pyrrole adsorbed on bare Rh(111), coverage 1.01 per nm², intact
functional: r2SCAN+rVV10
shortest C_ads–Rh_surf bond distance: 2.10 Å
shortest N_ads–Rh_surf bond distance: 2.12 Å
maximum change in C–N bond length upon adsorption: 0.086 Å
largest Δr(C–C) upon adsorption: 0.056 Å
maximum change in N–H bond length upon adsorption: 0.012 Å